DFT results

Q: What does ωB97M-V/SMD//B3LYP-D4 give for intermediate INT1 of aqueous-phase Si–N bond scission by HF2⁻ in the Si3N4 model cluster Si(NH2)2F-NHSiH3 (no further explicit waters, etchant at 1 mol/L, associative path; at this point: adduct)?
A: The Si(central)–N(leaving) Wiberg index is 0.59, the IAO net charge q(Si) of the central atom is 1.83 e and the leaving-nitrogen IAO charge is -1.11 e.

Task: estimate the LAK on r2SCAN geometries result for an O atom (bonded to 1 In, 1 Ga and 2 Zn at 1.93 to 2.25 Å) in amorphous In-Ga-Zn oxide (In:Ga:Zn = 3:1:2) (defect-free, quenched sample 6) (remark: such values missed their lab check; a learned potential made the glass).
Answer: ¹⁷O quadrupole coupling constant (C_Q) 1.50 MHz

Q: What does PBEsol give for a single Ru adatom on Ta(110) with 0.25 ML Zr substituted into the top layer (remark: the same calculation in r2SCAN+rVV10 missed its lab check on metal adatoms; the added element's arrangement is assumed)?
A: The E_ads (vs. isolated atom, negative = bound) is -7.912 eV.

Task: estimate the transition-state theory on HSE06-D3(BJ)//r2SCAN+rVV10 result for the reaction O-Hf(C5H5)2Cl* + H2O → O-Hf(C5H5)2(OH)* + HCl (co-reactant's ligand exchange; following O-H* + HfCp2Cl2 → O-Hf(C5H5)2Cl* + HCl; the grafted Hf is bonded to one O of the surface) on alpha-cristobalite SiO2 (101) surface, single silanol coverage 4.9 /nm² (cell cross-section 1.63 nm² parallel to the surface) (remark: r2SCAN+rVV10 missed its lab check on barriers; a higher saddle may lie on the way; the products lie above the transition state).
Answer: common logarithm of the barrier-crossing frequency per free site, in s⁻¹, from the gas at 1 Torr and 100 °C -4.0, common logarithm of the barrier-crossing frequency per free site, in s⁻¹, from the gas at 1 Torr and 200 °C -2.8, common logarithm of the barrier-crossing frequency per free site, in s⁻¹, from the gas at 1 Torr and 300 °C -2.0, common logarithm of the barrier-crossing frequency per free site, in s⁻¹, from the gas at 1 Torr and 400 °C -1.5, log10 of the rate coefficient in s⁻¹ for crossing the barrier out of the adsorbed state at 100 °C -1.5 and log10 of the rate coefficient in s⁻¹ for crossing the barrier out of the adsorbed state at 200 °C 1.5

Q: What does r2SCAN ΔSCF on r2SCAN+rVV10 geometries give for a C atom (bonded to O, and to Al of the surface) of intact adsorbed CO on bare AlN(10-10) (coverage 1.08 per nm²) (remark: not checked against measurements; less sure, as electrons probably drifted into a level that the hole pulls down)?
A: The C 1s binding energy shift relative to C bonded to O in gas-phase CO is -3.46 eV and the final-state term of ΔBE(C 1s) vs. gas-phase CO (reference C bonded to O) is -4.51 eV.

Task: estimate the rev-vdW-DF2 result for AlCl2 on the Al-terminated (001) surface of θ-phase CuAl2 (remark: this method missed its lab check).
Answer: formation energy relative to Al(s), HCl(g) and H2(g) -3.14 eV

Q: What does r2SCAN ΔSCF on r2SCAN+rVV10 geometries give for a C atom (in C3H9Si; bonded to 3 H and Si; one of 3 alike) of reacted SiHMe3 (split into C3H9Si (on Co) and H (on Co and Si)) on clean CoSi2(111) with the surface stacking sequence Si/Co/Si (0.91 nm⁻² coverage) (remark: not checked against measurements; other products may be lower)?
A: The core-level C 1s binding-energy shift (relative to C bonded to 3 H and Si in gaseous SiHMe3, after adding the adsorbate-free surface's work function) is -1.62 eV, the initial-state part of the C 1s shift (relative to C bonded to 3 H and Si in gaseous SiHMe3, after adding the adsorbate-free surface's work function) is 0.56 eV and the final-state (screening) part of the C 1s shift (relative to C bonded to 3 H and Si in gaseous SiHMe3, after adding the adsorbate-free surface's work function) is -2.18 eV.

Task: estimate the ωB97M-V/C-PCM//B3LYP-D4 result for the aqueous cleavage of the Si-N bond of Si(OSi(OH)3)(OH)2-NHSiH3 (a cluster model of nitride with silica on it) by H3PO4 (associative pathway, 3 additional explicit waters, etchant concentration 1 mol/L) (remark: this method missed its lab check; the change with temperature is unreliable; ωB97M-V's Si-N barriers are far below those from measured etch rates).
Answer: log10 of the Eyring rate constant per bond (s⁻¹) at 80 °C and 1 M etchant 6.8 and log10 of the Eyring rate constant per bond (s⁻¹) at 160 °C and 1 M etchant 5.7

Task: estimate the CCSD(T)//PBE0-D3(BJ) result for the gas-phase reaction BiH2(iBu) → BiH3 + Me2C=CH2 (remark: not checked against measurements; a lower saddle may have been missed).
Answer: ΔH‡_298K for a single step 206.8 kJ/mol

Q: What does HSE06 give for Zn/Zr co-substituted wurtzite Al0.75Sc0.25N with cation-site fractions of 2.08% Zn and 2.08% Zr (unstressed single-domain crystal, disorder represented by a single Al34Sc12ZrZnN48 quasirandom cell) (remark: not checked against measurements)?
A: The e33 piezoelectric coefficient is 2.25 C/m2, the e31 piezoelectric coefficient is -0.69 C/m2, the e15 piezoelectric coefficient is -0.28 C/m2 and the effective thin-film piezoelectric coefficient e31,f is -1.89 C/m2.

Q: What does r2SCAN+rVV10 give for HNEt2 adsorbed on Si(100)-(2×1), with one OH and one H on each dimer, and every OH on the same side of the row (intact molecule, surface coverage 0.85 nm^-2)?
A: The surface deformation energy is 0.20 eV, the adsorbate preparation energy is 0.02 eV, the interaction energy of the strained adsorbate and surface in the distortion/interaction analysis is -1.14 eV and the nonlocal dispersion component of E_ads is -0.29 eV.

Q: What does r2SCAN+rVV10//rev-vdW-DF2 give for the decomposition CH2CCH* → CHCCH* + H* over Si-terminated IrSi(011), indexed with b < a < c (remark: not checked against measurements)?
A: The reaction energy for separately adsorbed reactants and products is 0.38 eV.